Simulation summary

rhombohedral NiPtFe2 (space group R3m) by PBEsol → average DOS within approximately ±0.2 eV of the Fermi level 1.032 states/eV per atom, avg. Fermi velocity vF 2.813 10⁵ m/s, largest local magnetic moment (spin contribution) 2.705 Bohr magnetons
cubic AlFe2Mo (space group Fm-3m) by PBE (remark: not the ground state) → average DOS within approximately ±0.2 eV of the Fermi level 0.898 states/eV per atom, avg. Fermi velocity vF 1.792 10⁵ m/s, spin polarization near the Fermi level 85.05 %, largest local magnetic moment (spin contribution) 0.479 Bohr magnetons
hexagonal calcium silicon nitride (CaSiN2) (space group P-6m2) by r2SCAN+rVV10 → average DOS within approximately ±0.2 eV of the Fermi level 0.747 states/eV per atom, avg. Fermi velocity vF 3.232 10⁵ m/s
cubic SnPd2Ag (space group F-43m) by PBE → average DOS within approximately ±0.2 eV of the Fermi level 0.414 states/eV per atom, avg. Fermi velocity vF 8.844 10⁵ m/s